Computed values

[DFT-PBEsol] ZnSiN2 (zinc silicon nitride) (R-3m, no. 166), [0001], [11-20] shear strain component = +5.4%: hole eff. mass (directional harmonic avg.) = 0.654 m_0, strain-induced change in total energy = 5.004 meV atom⁻¹, shear stress component = 3.385 GPa
[DFT-PBEsol] IrSbSe (Pca21): formation energy from the elements = -0.49 eV/atom